First-principles data

[PBEsol] Ag₃Sb (Pm3̄m): density ρ = 9.985 g/cm³, mean distance to the closest neighbouring atom = 2.970 Å, unit-cell parameter a = 4.200 Å, mean distance d_avg of the 12 nearest atoms from the Sb site = 2.970 Å [measured: Ag3Sb (dyscrasite, Pmm2): density = 9.74 g/cm³]
[PBEsol] NbW2 (P-3m1): density ρ = 15.27 g/cm³, mean distance to the closest neighbouring atom = 2.712 Å, unit-cell parameter a = 3.006 Å, lattice constant c = 6.400 Å, mean distance d_avg of the 12 nearest atoms from the W site = 2.869 Å